First-principles data

gas-phase reaction Ir(Me-amd)(chd) → Ir(chd) + Me-amd, Me-amd: N,N'-dimethylacetamidinato, chd: 1,3-cyclohexadiene; ωB97M-V//PBE0-D3(BJ) (remark: not checked against measurements); BDE_298: 477.9 kJ/mol; ΔG_rxn at 298 K and 1 bar: 418 kJ/mol; ΔG_rxn at 500 K and 1 bar: 374 kJ/mol; ΔG_rxn at 700 K and 1 bar: 330 kJ/mol
polar orthorhombic (Pca21) Hf0.5Zr0.5O2 with Y on 12.5% of the cation sites and compensating vacancies on 3.12% of the O sites, (001) film at -2% biaxial strain, one quasi-random Hf14Zr14Y4O62 cell; PBEsol (remark: not checked against measurements); a: 5.141 Å; cell length b: 4.971 Å; lattice constant c: 5.190 Å
wurtzite Al0.67Sc0.33N doped with 8.33% La on the cation sites, film orientation (0001), 0% biaxial strain, single quasi-random Al28Sc16La4N48 supercell, lowest unconstrained path located for switching 48 formula units; HSE06 on r2SCAN+rVV10 geometries; theoretical band gap Eg (at the transition state): 3.56 eV
clean Cu(111) vs. hydroxylated m-ZrO2(-111) with 4.5 bridging OH/nm², initial uptake of (cyclopentadienyl)trimethoxohafnium with no inhibitor, precursor pressure of 10 Pa; transition-state theory on r2SCAN+rVV10 (no better than guessing on published processes) (remark: this method missed its lab check on sticking probabilities; first steps on ideal surfaces, not a film's selectivity; the limits are for a further step that takes 1 s or no time; this approach missed its lab check on selectivity; uptake on ZrO2 may be too high); log10 uptake-rate ratio, Cu(111) over ZrO2, at 150 °C (lower bound): -1.7; log10 uptake-rate ratio, Cu(111) over ZrO2, at 250 °C (lower bound): -5.2; log10 uptake-rate ratio, Cu(111) over ZrO2, at 350 °C (lower bound): -6.6; upper limit of the log10 uptake-rate ratio Cu(111)/ZrO2 at 150 °C: -0.2; upper limit of the log10 uptake-rate ratio Cu(111)/ZrO2 at 250 °C: -1.4; upper limit of the log10 uptake-rate ratio Cu(111)/ZrO2 at 350 °C: -2.4
V_O in a-In2O3, sample mean; HISS + transition-state theory with r2SCAN prefactors (remark: a learned potential made the glass; not checked against measurements); base-10 logarithm of the defect diffusivity in cm²/s at 100 °C, Fermi energy at the conduction band edge, with trapping at charge 0: -18.2; base-10 logarithm of the defect diffusivity in cm²/s at 200 °C, Fermi energy at the conduction band edge, with trapping at charge 0: -14.6; base-10 logarithm of the defect diffusivity in cm²/s at 300 °C, Fermi energy at the conduction band edge, with trapping at charge 0: -12.2; base-10 logarithm of the defect diffusivity in cm²/s at 400 °C, Fermi energy at the conduction band edge, with trapping at charge 0: -10.6
the reaction Ta((CH3)3CN)(N(CH3)2)2* → Ta((CH3)3CN)(N(CH3)2)* + N(CH3)2* on Al-terminated Al3Ta(110); RPBE//rev-vdW-DF2; forward activation barrier from the adsorbed reactant: 0.74 eV
elementary step cyclo[CH2CH2CHCHCH]* → c-C5H6* + H* on the silicon-terminated CoSi2(111) surface; RPBE//rev-vdW-DF2 (remark: not checked against measurements); energy change of the surface reaction, each species adsorbed on its own: 0.27 eV
bare Mo(110), reaction [C5H7O2]* + MoCl5 → Cl* + [C5H7O2]MoCl4* at a full inhibitor layer of acetylacetone (enol) (bound by Hacac → C5H7O2* + ½ H2; 3.3 per nm²), 1.54 nm² cell; rev-vdW-DF2//r2SCAN+rVV10 (remark: not checked against measurements); energy of the adsorbed products relative to the separated reactants: -1.19 eV
gaseous MoBr2(CO)3⁺, doublet, cation of: dibromotricarbonylmolybdenum; ωB97X-D3(BJ); lowest Hirshfeld spin population among the carbonyl ligands: -0.01; highest Hirshfeld spin population on one carbonyl ligand: 0.03
ScF3(100) at its fivefold site, reaction Sc(PMe3)2* + 3 F* → Sc vacancy + ScF3(PMe3)2(g) at a top Sc atom (originally bonded to 5 F), 1.62 nm² surface cell; r2SCAN+rVV10 (remark: not checked against measurements; a state may be metastable; includes a rearrangement of the surface; the vacancy's form may be peculiar to r2SCAN+rVV10); desorption energy (E_des) of the etch product: 4.33 eV
4H-silicon carbide (P63mc), silicon interstitial (Si_i), 4H polytype, charge 0, Cs symmetry, local vibrational mode: the highest of 4 found about its light atoms, mainly a stretch of C-Si; RPBE at r2SCAN's lattice (remark: further local modes may be missing); harmonic wavenumber: 1019 cm^-1
wurtzite GaN co-doped with Sr (4.17% of cation sites) and Si (4.17% of cation sites), fully relaxed, single Ga44Sr2Si2N48 SQS, single domain; PBEsol (remark: not checked against measurements); piezoelectric stress constant e33: 0.73 C m⁻²; piezoelectric stress constant e31: -0.39 C m⁻²; piezoelectric stress constant e15: -0.32 C m⁻²; effective piezoelectric stress coefficient e31,f of a clamped film: -0.59 C m⁻²